[DFT-PBEsol] hexagonal AlC₂Mo₂W (No. 194): lowest optical phonon frequency at Γ (imaginary shown as negative) = 43.36 cm-1
[optB88-vdW] cubic Al₄LuNb (No. 216) (remark: without LO-TO splitting): highest phonon wavenumber at q = 0 (without LO–TO splitting) = 477 cm-1
[r2SCAN+D3(BJ)] monoclinic GaIn₃N₆Sc₂ (No. 12): V/N = 11.6 Å^3/atom
[hybrid DFT (HSE06)] tetragonal Al₃Fe₂Mn (No. 123): density of states N(E) averaged over approximately EF ± 0.2 eV = 0.219 states/eV per atom, spin polarization near EF = 4.03 %